First-principles data

PET-OMAD-S (machine-learned potential) run on BaPtGe (P2_13, cubic) finished: E_form = -0.88 eV per atom
r2SCAN meta-GGA run on GaS, sheet, on the lattice of GaSe (remark: without LO-TO splitting) finished: ω_max(Γ) = 341 1/cm
PW91 run on palladium finished: density of states within about 0.2 eV of the Fermi energy = 2.232 states/eV per atom, mean Fermi speed = 2.732 10⁵ m/s
r2SCAN+D3(BJ)-ATM+SOC run on HfZrMo4 (F-43m, cubic), at 15 GPa finished: atomic volume = 16.8 A^3/atom
HSE06 hybrid DFT run on Mo3ReS5Se3 (P3m1, trigonal), +1.6% biaxial strain in the (0001) plane (remark: doubtful: the k-mesh, or the interpolation on it, may be too coarse) finished: maximum local spin moment = 0.602 Bohr magnetons
HSE06 hybrid DFT run on YScInN3 (P3m1, trigonal) finished: computed E_g^dir = 3.197 eV
HSE06@PBE run on hafnium orthosilicate (C2/m, monoclinic) finished: computed E_g^dir = 6.795 eV
PET-OMat-S (machine-learned potential) run on TiTa2W2C5 (Imm2, orthorhombic) finished: atomic volume = 10.7 A^3/atom
DFT (PBE) run on CdHgI4, sheet finished: EA = 4.89 eV
PET-OMAD-S (machine-learned potential) run on MgHfH3 (Cmcm, orthorhombic) finished: atomic volume = 9.9 A^3/atom
r2SCAN meta-GGA run on CuMnO2 (P-1, triclinic) finished: longest O bond length in the first coordination shell = 1.938 Å
r2SCAN meta-GGA run on Sn2CO6 (C222, orthorhombic) finished: computed E_g^dir = 2.400 eV
DFT-LDA run on tetragonal zirconium oxysulfide (P4/nmm, tetragonal), +2% biaxial strain in the (001) plane, other dimensions held finished: strain energy = 14.27 meV per atom, ⟨σ_∥⟩ (tension positive) = 8.252 GPa
PET-OMat-S (machine-learned potential) run on IrCo3 (P-6m2), +1% biaxial strain in the (0001) plane finished: strain energy = 3.336 meV per atom, ⟨σ_∥⟩ (tension positive) = 4.313 GPa
r2SCAN+rVV10 run on Ca2ScVO6 (I4/m, tetragonal), -2% biaxial strain in the (001) plane (remark: doubtful) finished: directionally averaged hole effective mass (harmonic mean) = 0.708 m0
DFT (PBEsol) run on ZrSi7C4Ge4 (P3m1) finished: calculated density = 4.393 g/cm^3, average nearest-neighbour interatomic distance = 2.077 Å, lattice parameter a = 3.231 Å, cell parameter along the c axis = 26.19 Å, mean Zr-site bond distance (CN = 10) = 3.055 Å
DFT (PBEsol) run on Ti3Mo3Al4 (Amm2, orthorhombic), +2.25% shear strain between [001] and [100] finished: average nearest-neighbour interatomic distance = 2.533 Å, shortest bond length from Ti to its first coordination sphere = 2.544 Å, longest Ti bond length in the first coordination shell = 3.345 Å
DFT (PBEsol) run on Zn5S4Se (I-4m2, tetragonal), +2.4% biaxial strain in the (001) plane, other dimensions held finished: electron effective mass m* = 0.14 m0
SCAN run on FeNiO2 (C2/m, monoclinic), +1% uniaxial strain along [010] (remark: doubtful: the average over energy may be far from the value at the Fermi level itself, and can even change the other way) finished: density of states within about 0.4 eV of the Fermi energy = 0.464 states/eV per atom
DFT (PBE) run on HfTi3O8 (Immm, orthorhombic), +3.6% biaxial strain in the (001) plane finished: computed E_g^dir = 1.910 eV
PET-OMat-S (machine-learned potential) run on BaF2 (Fm-3m), on the lattice of SrF2 finished: lowest q = 0 optical phonon frequency ν_opt (minus sign if imaginary) = 276.9 1/cm
PET-MAD-S 1.6+D3(BJ) (machine-learned potential) run on HgZnSeTe (R3m, rhombohedral) finished: atomic volume = 28.4 A^3/atom
SCAN run on SrPbHf2O6 (P4/mmm, tetragonal) finished: computed E_g^dir = 3.553 eV
non-SCC DFTB (tight binding) run on gamma-Si3N4 (Fd-3m), +1.5% biaxial strain in the (001) plane, other dimensions held finished: strain energy = 2.722 meV per atom, ⟨σ_∥⟩ (tension positive) = 3.367 GPa